DFT results

Formula & Space group & Functional & Small-sphere absorption in water over the 400–700 nm range [μm²/μm³] & Small-sphere absorption in water over the 700–1350 nm range [μm²/μm³] \\
\hline
Y$_4$P$_2$SeS & P2/m & r2SCAN & 8.9 & 29 \\
Ru$_2$NpGd & P4/mmm & r2SCAN & 12 & 4.7 \\
TiZr$_{12}$Mg$_3$ & P4/mmm & r2SCAN & 15 & 4.1 \\
NiCo$_4$Zr & F-43m & r2SCAN & 12 & 3.8 \\
TmCuSn & P63/mmc & r2SCAN & 20 & 4.7 \\
BaAg2In5 & Immm & r2SCAN & 14 & 2.9 \\
Cu$_4$ZrGe$_2$ & P4$_2$/mnm & r2SCAN & 14 & 6.2 \\
MnTi$_2$Si$_2$ & Immm & r2SCAN & 15 & 5.3 \\
La2YAg2 & P21/m & r2SCAN & 23 & 4.7 \\
Ag$_2$ZrHf$_3$ & P4mm & r2SCAN & 12 & 4.6 \\
Bi$_2$SnPd$_8$ & Immm & r2SCAN & 20 & 4.8 \\
PtRhMg$_2$ & P4/mmm & r2SCAN & 21 & 4.8 \\
GaPt$_2$ & Pnma & r2SCAN & 16 & 3.8 \\
YRhIrGe2 & P4/nmm & r2SCAN & 19 & 6.6 \\
BiPtBa & C2/m & r2SCAN+rVV10 & 19 & 6.2 \\
LuRu3B2 & P6/mmm & r2SCAN & 17 & 4.5 \\
Ga$_4$RhSrGe$_2$ & P4/mmm & r2SCAN & 14 & 4.9 \\
Rh$_2$KP$_2$ & I4/mmm & r2SCAN & 13 & 9.0 \\
Al$_3$Ta$_3$Ti$_2$ & Pmmm & r2SCAN & 13 & 4.3 \\
Sn$_4$Rh & Ccce & r2SCAN & 9.9 & 4.0 \\
SnGa$_3$Ag$_4$Ca$_2$ & P-4m2 & r2SCAN & 28 & 3.6 \\
Zn$_5$RhHf$_6$ & Immm & r2SCAN & 15 & 4.5 \\
L12 Tl$_3$Y & - & r2SCAN & 16 & 2.9 \\
Ga$_3$InCa & Pmn2$_1$ & r2SCAN & 10 & 3.0 \\
Rh$_5$Sc$_2$Ge & Pbam & r2SCAN & 11 & 5.8 \\
Sn$_2$LaS$_4$ & Cmcm & r2SCAN+rVV10 & 7.7 & 3.8 \\
In$_2$Rh$_3$Hf$_2$ & R-3m & r2SCAN & 13 & 6.0 \\
VTiC & I-42d & r2SCAN & 14 & 5.2 \\
In$_3$Zr$_5$S & P6$_3$/mcm & r2SCAN & 16 & 4.8 \\
SmPtAs & P63/mmc & r2SCAN & 15 & 5.4 \\
La$_2$AsSe & R-3m & r2SCAN+rVV10 & 8.9 & 22 \\
Ga$_5$Ni & I4/mcm & r2SCAN & 6.9 & 2.1 \\